1. Cu (copper), (110)-oriented film, about 9 Å thick, with Au for the outermost Cu: LDA WF 5.19 eV
2. FeCoNi, (100) film, about 12 Å thick ({0001} on the underlying hexagonal axes): r²SCAN (remark: doubtful) WF 4.96 eV
3. FeAsS in P21/c, (001) surface, 10.5 Å film: PBE (remark: doubtful) WF 4.57 eV
4. MnP-type MoAs in Pnma, (100) surface, 6.1 Å film: PBE WF 4.74 eV
5. AgO4Sr2 in #139, (001) facet, 12.5 Å film: LDA WF 4.46 eV
6. PdSe (palladium monoselenide) in #194, (11-20) facet, 3.8 Å film: BLYP WF 4.40 eV
7. CoGe6NiRu in #156, (11-20) facet, 6.1 Å film: PBE WF 4.58 eV
8. WC-type NbN in P-6m2, (11-20) surface, 7.3 Å film: PBE WF 4.04 eV [lab value: NbN (phase not stated): work function = 3.92 eV]
9. C3Ta2V in #71, (010) facet, 10.9 Å film: optB88-vdW WF 4.11 eV
10. HSn3, nanosheet, with Cl for the outermost H: PBEsol WF 5.86 eV
11. NiSi2 in Fm-3m, (111) surface, 9.3 Å film: vdW-DF-cx WF 4.47 eV [lab value: NiSi2 (Fm-3m): work function = 5.03 eV]
12. CoNi2Pt2 in #44, (010) facet, 7.2 Å film: PBEsol WF 5.26 eV